Calculated properties

r2SCAN+rVV10 predicts that the surface obtained from fluorinated wurtzite ZnO(0001) (bridging F density 5.6 nm⁻²) by substituting 2 F per O at a density of 5.5 O nm⁻² (1.08 nm² supercell) (remark: the polar slab has an unscreened field) has a Bader charge averaged over added fluorine atoms that each bind 4 Zn and sit over 0.6 Å below one or more of those of -0.79 e and an average d(F–Zn) (added F bound to 4 Zn, one or more of which sit over 0.6 Å above it) of 2.194 Å. r2SCAN+rVV10 predicts that initially clean beta-Si$_3$N$_4$(10-10) after adsorption of 6.8 × 10¹⁴ HF molecules/cm² (1.32 nm² supercell) (remark: a rebuilt layer, which a real surface needn't reach) has a q_F from Bader charge analysis, averaged over added F with 1 Si in the first coordination shell of -0.88 e and a mean F-Si bond distance for added F coordinated to 1 Si of 1.590 Å.